First-principles data

At the DFT-r2SCAN level, Ho2Sn2O7 pyrochlore shows a G of 105 GPa and a Young's modulus E of 267 GPa.
According to DFT-r2SCAN, NaSrCu [Cmcm] has a G of 9 GPa and a Young's modulus E of 22 GPa.